[r2SCAN0] Lu2MgS4 in Fd-3m: high-frequency relative permittivity = 4.61, minimum optical phonon frequency at q = 0 = 53 cm^-1, highest phonon frequency at Γ with the non-analytical term correction = 376 cm^-1
[r2SCAN] γ-Ge3N4 in Fd-3m: high-frequency relative permittivity = 6.31, minimum optical phonon frequency at q = 0 = 155 cm^-1, highest phonon frequency at Γ with the non-analytical term correction = 853 cm^-1, mean wavenumber of the polar vibrational modes = 497 cm^-1
[r2SCAN0] Ca2SrO3 in P-3m1: high-frequency relative permittivity = 3.23, minimum optical phonon frequency at q = 0 = 123 cm^-1, highest phonon frequency at Γ with the non-analytical term correction = 556 cm^-1
[r2SCAN0] double perovskite TaLuBa2O6: high-frequency relative permittivity = 3.92, minimum optical phonon frequency at q = 0 = 26 cm^-1, highest phonon frequency at Γ with the non-analytical term correction = 855 cm^-1
[HSE06, on the structure from r2SCAN+U] TaFe3Sr3Si2O14 in P321: high-frequency relative permittivity = 3.49
[r2SCAN] VCa3N3 in Cmcm: high-frequency relative permittivity = 7.39, minimum optical phonon frequency at q = 0 = 62 cm^-1, highest phonon frequency at Γ with the non-analytical term correction = 827 cm^-1, ω_min of the polar optical modes = 138 cm^-1, static birefringence = 0.738
[HSE06] Sr2GeO4 in Pna21: high-frequency relative permittivity = 3.10, minimum optical phonon frequency at q = 0 = 55 cm^-1, highest phonon frequency at Γ with the non-analytical term correction = 828 cm^-1
[r2SCAN0] TaAlO4 in C2/m: high-frequency relative permittivity = 3.38, minimum optical phonon frequency at q = 0 = 100 cm^-1, highest phonon frequency at Γ with the non-analytical term correction = 1091 cm^-1
[HSE06, on the structure from r2SCAN+U] BiNiO(AsO4) in P-1: high-frequency relative permittivity = 4.12
[r2SCANh] Nb4Sr5O15 in P-3c1: high-frequency relative permittivity = 4.28, minimum optical phonon frequency at q = 0 = 41 cm^-1, highest phonon frequency at Γ with the non-analytical term correction = 868 cm^-1
[HSE06, on the structure from r2SCAN+U] monoclinic FePO4 in P21/c: high-frequency relative permittivity = 3.08
[r2SCAN] Cd2SnO4 in Pbam: high-frequency relative permittivity = 4.72, minimum optical phonon frequency at q = 0 = 77 cm^-1, highest phonon frequency at Γ with the non-analytical term correction = 611 cm^-1, ω_min of the polar optical modes = 94 cm^-1, static birefringence = 0.419
[r2SCANh] Ti6Sr2O11N2 in C2/m: high-frequency relative permittivity = 5.34, minimum optical phonon frequency at q = 0 = 72 cm^-1, highest phonon frequency at Γ with the non-analytical term correction = 933 cm^-1
[r2SCANh] ZnLiBO3 in Cc: high-frequency relative permittivity = 2.87, minimum optical phonon frequency at q = 0 = 107 cm^-1, highest phonon frequency at Γ with the non-analytical term correction = 1446 cm^-1
[r2SCAN] V2As24O41 in P222: high-frequency relative permittivity = 5.38, lowest optic-mode frequency ω_opt,min = -282 cm^-1, highest phonon frequency at Γ with the non-analytical term correction = 824 cm^-1
[HSE06] Sr2Al2O5 in Ima2: high-frequency relative permittivity = 3.19, minimum optical phonon frequency at q = 0 = 113 cm^-1, highest phonon frequency at Γ with the non-analytical term correction = 894 cm^-1